Simulation summary

alpha-Al2O3 (space group R-3c), Ga on Al's site next to a vacancy of Al, charge -2, spin 1/2, about C1 symmetry, nucleus: Al with 6 O at 1.86 to 1.94 Å, 1.89 Å from the atom with the most spin by HSE06 => quadrupole coupling constant CQ(²⁷Al) -3.52 MHz, nuclear quadrupole coupling asymmetry η 0.69, site spin magnetisation (Voronoi-cell integration) -0.005 electrons, atomic s spin population ρs (PAW sphere) -0.002 electrons, spin-up minus spin-down p occupation in the atom's PAW sphere -0.004 electrons, atomic d spin population ρd (PAW sphere) -0.001 electrons
aqueous conversion of Ru(C3H2O4)(H2O)4 and H2O into the Ru(C3H2O4)(OH)(H2O)4⁻ anion and H⁺, ligand, in any protonation state: malonate by LC-ωPBE-D3(BJ)/SMD//B3LYP-D4 with no outer waters and a literature proton hydration energy (remark: the same calculation in ωB97M-V/SMD missed its lab check; the method's mean absolute error on like measurements is 4.1 log units) => pKa (25 °C) 19.3
the aqueous cleavage of the Si-Si bond of SiH(SiH3)2-SiH3 (a cluster model of silicon) by OH⁻, 1 further explicit water, etchant at 1 mol/L, associative path by PBE0-D3(BJ)/SMD//B3LYP-D4 (remark: this method missed its lab check; with so few waters the separated reactants lie too high, so the etchant seems too reactive) => G(product complex) − G(separated reactants) at 25 °C -49.5 kJ/mol
hydroxylated monoclinic ZrO2 (-111) facet with 4.5 μ-OH groups per nm², surface Zr atom (bonded to 6 O, and to O of the adsorbate; 1.5 Å below the adsorbate-free surface's top heavy atom; one of 2 alike) beside intact adsorbed Hf(OMe)4, coverage = 0.75/nm2 by PBEsol ΔSCF on r2SCAN+rVV10 geometries (remark: its lab check passed, but had no case like this; its calibration, in a metal, may not carry over; a bond of the surface opens; less sure for a transition metal in a compound) => Zr 3d5/2 binding energy (referenced to the vacuum level of the adsorbate-free surface, calibrated to one measured line) 185.78 eV
reaction Ru(acac)2(CO)2* + O* → Ru(CH3C(O)CHC(CH2)O)(acac)(CO)2* + OH* on Ru(0001) precovered with 7.5 O per nm², 1.59 nm² cell, acac: acetylacetonate by RPBE//rev-vdW-DF2 => transition-state energy relative to the separately adsorbed reactants 1.23 eV
diffusion of the pair of substitutional S and a vacancy on Cu sites along the Σ5 (310)[001] symmetric tilt grain boundary in θ-CuAl2 by r2SCAN (remark: not checked against measurements; the defect's lowest form includes an antisite, and might come apart) => defect segregation energy with respect to bulk CuAl2 (negative = bound) -0.79 eV
Ru substituting for one Ti atom at a depth of 3.1 Å in Si/Ti-terminated TiSi(210), lattice constants b < c < a by RPBE on rescaled rev-vdW-DF2 geometries (remark: the same calculation in rev-vdW-DF2 missed its lab check on pure metals) => E_sub (Ru replacing Ti, solid Ru and Ti as references) 1.21 eV, E_seg (vs. equivalent site 5.1 Å deep, negative when this site is preferred) -0.04 eV
monoclinic hafnium oxide (space group P21/c), iridium on the hafnium site (Ir_{Hf}), charge +2, spin 3/2, about C1 symmetry, nucleus: O with 1 Ir at 1.88 Å and 2 Hf at 2.29 to 2.33 Å, 1.88 Å from the atom with the most spin by HSE06 (remark: the ground state is unsure) => spin-up minus spin-down p occupation in the atom's PAW sphere 0.289 electrons
C (space group Fd-3m), Be on C's site next to N on C's site, charge 0, spin 1/2, about Cs symmetry, nucleus: C with 3 C at 1.50 to 1.53 Å and 1 Be at 1.64 Å, 2.7 Å from the atom with the most spin, mean of 2 alike by PBEsol on HSE06 geometries => ¹³C isotropic hyperfine parameter a_iso 13.5 MHz, ¹³C anisotropic hyperfine parameter b (A∥ = a + 2b) 8.26 MHz, site spin magnetisation (Voronoi-cell integration) 0.064 electrons
reaction Si3H8* → SiH3SiH2* + SiH3* on Ni-terminated δ-Ni2Si(100) (axes b < a < c) precovered with 2.9 PF3 per nm², surface cell area 1.05 nm² by rev-vdW-DF2 (remark: not checked against measurements; the layer rearranges into a higher form than its reference, and a lower one may exist; an adsorbate has partly split; it may split as it lands) => ΔEr (each adsorbed species calculated separately) -1.17 eV
non-crystalline GeSe2, reaction Se-Se + HBr → Se-Br + H-Se of one molecule with one Se-Se bond, at one 2.41 Å bond picked for a low transition state, with the attacked Se bonded to 1 Ge and 1 Se, and the leaving Se to 1 Ge and 1 Se at an angle of 86° to the bond, in the product by r2SCAN+rVV10 (remark: a learned potential made the glass) => interatomic distance between the attacked and leaving selenium atoms 3.63 Å, Se–Br_mol distance at the attacked Se 2.39 Å, Br(molecule)–H(transferred) distance 2.51 Å, Se···H distance (leaving atom to transferred atom) 1.47 Å
HfSiO4/Si(001) stack, O vacancy (charge 0; 5.7 Å into the amorphous HfSiO4 from the interface; nearest its centre are Si at 1.2 Å, Si at 1.3 Å and O at 2.2 Å) in a stack by PBEsol on HSE06 geometries (remark: atoms' shifts narrowly missed their lab check; one small model of the interface) => initial-state Si 2p binding energy shift due to the defect, for a single atom 1.2 Å from the defect centre -0.10 eV, initial-state Si 2p binding energy shift due to the defect, for a single atom 1.3 Å from the defect centre -0.09 eV, initial-state O 1s binding energy shift due to the defect, for a single atom 2.2 Å from the defect centre 0.21 eV, defect-induced O 1s core-level binding energy shift (initial-state approximation, mean of 2 atoms at 2.4 Å from the defect centre) -0.03 eV, defect-induced O 1s XPS binding energy shift in the initial-state approximation for the one atom of the lower-valued of 2 types located 2.5 Å from the center of the defect -0.07 eV, defect-induced ΔEB(O 1s) (initial state, one atom 2.5 Å from the defect center, higher of 2 distinct values there) -0.01 eV
amorphous oxide of In and Ga in the atomic ratio 3:1, O atom (bonded to 2 In and 1 Ga; 3.91 Å from the defect) at interstitial H (charge +1; as a hydroxyl; nearest metals In at 2.4 Å, In at 2.6 Å, In at 2.6 Å, In at 2.8 Å and In at 2.9 Å) by LAK on r2SCAN geometries (remark: such values missed their lab check; a learned potential made the glass) => ¹⁷O quadrupolar coupling constant C_Q 5.11 MHz
ZnTe (F-43m) with Ga on 6.25% of the Zn sites (1.1×10²¹ cm⁻³), periodic array of neutral dopants, at the undoped r2SCAN+rVV10 lattice, no spin-orbit coupling by TASK on r2SCAN geometries (remark: not checked against measurements; the conduction band edge is ill-defined) => doping-induced shift of the lowest level of the split conduction band edge (minority spin) -0.435 eV, spectral weight (SW) of the lowest-energy minority-spin level arising from CBM splitting 49 %, doping-induced conduction-band-edge shift ΔEc for the second-lowest split component (minority spin) 0.214 eV, spectral weight of the second-lowest minority-spin level derived from the conduction-band edge 47 %
clean Nb(110) single-crystal surface, ordered monolayer of the thiol C12H26S (R-SH → RS* + ½ H2, R = dodecyl) by optB88-vdW on rev-vdW-DF2 geometries (remark: this kind of calculation missed its lab check) => packing density with the lowest energy per molecule among 3.72, 4.34 and 5.21 4.34 molecules/nm²
V_O filled by one H in amorphous In-W-O, In:W = 5:1, mean over sites, EF = Ec, versus ½O2 and ½H2 by DD-PBE0 (remark: a learned potential made the glass; not checked against measurements; single trapped electrons weren't searched, and may be lower in hybrids) => E_f (q = +1) 3.63 eV
amorphous 4:2:3 indium-gallium-zinc oxide, Zn atom (neighbours O at 1.91, 1.95 and 2.09 Å; H at 1.68 Å; nearest metal In at 3.03 Å; 1.68 Å from the defect) at an O vacancy holding one H (charge 0; as H on metal; the missing O was bonded to 1 In, 1 Ga and 2 Zn; nearest metals Zn at 1.8 Å, Ga at 1.9 Å, Zn at 2.1 Å, In at 2.6 Å and Zn at 3.3 Å) by r2SCAN (remark: a learned potential made the glass; it may ionize in a larger cell; this form is never the stable one in HSE06) => s contribution to the local spin moment in the PAW sphere 0.001 electrons, on-site p spin magnetisation within the PAW radius 0.007 electrons, nd↑ − nd↓ in the atom's PAW sphere 0.005 electrons
amorphous 2:3:1 indium-gallium-zinc oxide, O atom (bonded to 3 Ga; to 3 Ga and 1 Zn without the defect; 2.47 Å from the defect) at an O vacancy holding one H (charge -1; as H on metal; the missing O was bonded to 3 In and 1 Ga; nearest metals Ga at 2.0 Å, In at 2.3 Å, In at 2.3 Å, In at 2.4 Å and Ga at 2.8 Å) by r2SCAN (remark: such values missed their lab check; a learned potential made the glass; it may ionize in a larger cell; metals trap two of the electrons, and in HSE06 such forms are almost never as stable as charge +1; includes a lasting rearrangement of the glass) => ¹⁷O quadrupolar coupling constant C_Q 4.46 MHz, asymmetry parameter of the nuclear quadrupole interaction 0.16
reaction 13/2 ScSi(s) + ScCp3(g) → 15/2 ScH2(s) + 13/2 SiC(s) + 17/2 C(s) by r2SCAN+rVV10//rev-vdW-DF2 (remark: this method missed its lab check, putting depositions too far uphill) => reaction energy from total electronic energies -9.26 eV, free energy change of the reaction at 200 °C, 1 bar of each gas -8.51 eV, free energy change of the reaction at 300 °C, 1 bar of each gas -8.07 eV, free energy change of the reaction at 400 °C, 1 bar of each gas -7.63 eV
hexagonal boron nitride, antisite nitrogen on the boron sublattice complexed with a vacant boron site (N_{B}–Va_{B}), at the measured lattice, charge 0, spin 1/2, about Cs symmetry, nucleus: N with 2 B at 1.39 Å, with the most spin by r2SCAN on HSE06 geometries => ¹⁴N NQCC 1.14 MHz, site spin magnetisation (Voronoi-cell integration) 0.494 electrons
bare bixbyite In2O3(111), O atom (bonded to H and C, and to In of the surface; donating an H bond to O) of intact adsorbed acetylacetone (enol), coverage 0.56 per nm² by HSE06 ΔSCF on r2SCAN+rVV10 geometries (remark: at best metastable, as a reacted form is lower) => O 1s binding energy (referenced to the vacuum level of the adsorbate-free surface, calibrated to one measured line) 537.36 eV, O 1s BE shift from the substrate signal 2.46 eV
beta-Si3N4 (space group P63/m), Ge on Si's site next to Ge on Si's site, net spin 1 μB at charge -1 and 0 μB at charge -2, in a metastable form at charge -1 by HISS (remark: it has rearranged away from the named sites; one charge is never the lowest (negative U); such barriers missed their lab check, and real ones can be far lower) => classical e⁻ capture barrier (CCD curve crossing, q_initial = -1) 0.14 eV, Marcus activation energy for electron capture by the defect in charge state -1 0.28 eV, Marcus barrier for hole capture in charge state -2 0.94 eV
zinc telluride, carbon on the tellurium site (C_{Te}), q = -2 by r2SCAN => diagonal element of the isotropic on-site force-constant matrix of C 15.0 eV/Å²
H-covered (000-1) surface of InN, reaction NH2(g) + H* → NH3(g) (abstraction by a radical) at a surface N atom, H on 3 of every 4 surface atoms, 1.30 nm² slab cell by RPBE//r2SCAN+rVV10 (remark: r2SCAN+rVV10 missed its lab check on barriers; the barrier may be largely the molecule's release from another site) => barrier height referenced to the adsorbed state 0.36 eV, relative energy of the transition state (zero = separated reactants) 0.12 eV, reverse activation energy from the adsorbed products 0.45 eV
the aqueous conversion of [Zr(C9H6NO)(OH)3(H2O)] (distorted octahedral, singlet, ligand bound by 1 phenolic O and 1 ring N) to [Zr(C9H7NO)(OH)4(H2O)] (octahedral, singlet, ligand bound by 1 phenolic O, protonated at ring N), balanced by liquid water; ligand, in any protonation state: 8-hydroxyquinolinate by r2SCAN-D4/SMD//B3LYP-D4 with no outer waters (remark: not checked against measurements) => standard Gibbs free energy change at 25 °C 21.6 kJ/mol
zirconium disilicide (space group Cmcm), lanthanum on the zirconium site (La_{Zr}) by RPBE on r2SCAN geometries (remark: not checked against measurements) => dissolution energy of La with elemental bulk La and Zr as reference states 1.69 eV
Si-site Ga near the a-SiO2/a-InGaZnO4 interface, d = 1.3 Å from interface 1 into a-SiO2, local coordination 4 × O by TASK (remark: one site in one model; involves a charge at which the stack's own anions bond to each other; the same calculation in HSE06 missed its lab check) => defect effective U parameter centered on charge state 0 0.16 eV
gas-phase dissociative ionization e⁻ + ZnEt2(AsH3) → ZnEt2 + AsH3⁺ + 2 e⁻ by CCSD(T)//ωB97X-D3(BJ) (remark: not checked against measurements) => thermochemical reaction threshold ΔE(0 K) 9.79 eV
cubic BAs (space group F-43m), interstitial Au by HSE06 (remark: a lower state may be missing; not converged with the cell's size; spin-orbit coupling matters here, and is left out; less sure for a partly filled d or f shell; a charge may not be stable; this method missed its lab check) => acceptor ionization energy (0/−1) 1.42 eV, trap depth Ec − Et (0/−1) 0.41 eV
a-In-Mg-O (In:Mg = 5:1) containing an H_i defect, charge state q = -1, hydroxyl with r(O–In) = 2.13, 2.18, 2.36 Å and r(H···O) = 1.58 Å to the next O by r2SCAN (remark: a learned potential made the glass; this method's wavenumbers just missed their lab check) => harmonic wavenumber of the O–H stretching mode 2861 1/cm, O–H bond distance 1.005 Å, QTAIM charge of H 0.62 e
Mg_Co at the Si-terminated CoSi2(111)/Ta-terminated WC-type TaN(0001) coincidence interface, energetically preferred site, 0.86 nm² of interface per solute atom, 7:12 surface cells matched at 10.9°, mismatch strain of -2.2% and -2.2% taken up by TaN by r2SCAN (remark: an idealized interface, with no sites tried inside the TaN) => nearest Si neighbour distance from the Mg solute 2.58 Å, nearest Ta neighbour distance from the Mg solute 2.81 Å, nearest Co neighbour distance from the Mg solute 3.31 Å, Bader partial charge of the Mg impurity atom 1.58 e, volume of the Voronoi polyhedron around the Mg solute 16.4 Å^3
amorphous In-Ga-Zn oxide (In:Ga:Zn = 1:1:4), Zn atom (bonded to 5 O; to 4 O without the defect; 2.53 Å from the defect) at interstitial H (charge -1; as H on metal; nearest metals Zn at 1.9 Å, In at 1.9 Å, Zn at 2.2 Å, Zn at 2.5 Å and Zn at 3.2 Å) by HSE06 on r2SCAN geometries (remark: such values missed their lab check; a learned potential made the glass; usually not the lowest form at this charge; includes a lasting rearrangement of the glass) => ⁶⁷Zn quadrupole coupling C_Q (eQV_zz/h) -30.4 MHz